- SnGe3Si6 [I-4m2]: optB88-vdW formation enthalpy 0.08 eV per atom
- SrIr3B2 [P6/mmm]: PET-OMat-S (machine-learned potential) formation enthalpy -0.49 eV per atom
- RbKH2Cl4 [I422]: DFT (PBEsol) formation enthalpy -1.33 eV per atom
- CsPH2 [Imm2]: RPA@r2SCAN formation enthalpy -0.36 eV per atom